| Formula | Symmetry | Method | Result |
|---|---|---|---|
| IrB3 | P63/mmc | r2SCAN meta-GGA | ρλ product along the least favorable axis 12.2 ×10⁻¹⁶ Ω m² |
| SrMo3O6(PO4)2 | P21/m | r2SCAN+U | 44 component of the elastic stiffness tensor in Voigt notation 13.5 GPa; 55 component of the elastic stiffness tensor in Voigt notation 40.8 GPa; 66 component of the elastic stiffness tensor in Voigt notation 6.9 GPa; 15 component of the elastic stiffness tensor in Voigt notation -5.7 GPa; 25 component of the elastic stiffness tensor in Voigt notation 2.2 GPa; 35 component of the elastic stiffness tensor in Voigt notation -23.6 GPa |
| Na3AuO2 | P42/mnm | r2SCAN meta-GGA | electron effective mass in the ab plane 1.4 m0; electron effective mass along [001] 1.7 m0 |
| Sc2Zn2Ga | P4/mbm | r2SCAN meta-GGA | nearest-neighbour spacing d(Zn–Zn) 2.42 Å; nearest-neighbour bond length d(Zn–Ga) 2.57 Å; nearest-neighbour bond length d(Sc–Zn) 2.80 Å |
| AgAuAl | I4mm | r2SCAN meta-GGA | bare conduction-electron plasma energy Ep 7.55 eV; smallest principal Drude plasma energy ħω_p 6.11 eV; lowest-energy plasmon 12.10 eV; −ε′/ε″ (633 nm) 0.76; solar absorptance αs (opaque) 28 %; light transmittance τv of a 10 nm layer 24 % |
| In2Sn2Se5 | C2/m | r2SCAN+rVV10 | hydrostatic pressure coefficient of the energy gap -98.6 meV/GPa; calculated band gap volume deformation potential 2.31 eV; calculated dE_g^dir/d ln V 2.31 eV; B 23.4 GPa |
| SrPt2Zn | R-3m | r2SCAN meta-GGA | average atomic basin volume of strontium from Bader analysis 17.2 Å³; average atomic basin volume of platinum from Bader analysis 22.8 Å³; average atomic basin volume of zinc from Bader analysis 13.0 Å³ |
| C4H3CuI2N2 | P212121 | r2SCAN+rVV10 | n(Cu 3d) per atom summed over filled states 9.8; band center ε_3d − E_VBM of occupied Cu states -1.53 eV; n(C 2p) per atom summed over filled states 2.3; band center ε_2p − E_VBM of occupied C states -6.56 eV; n(N 2p) per atom summed over filled states 3.2; band center ε_2p − E_VBM of occupied N states -5.64 eV |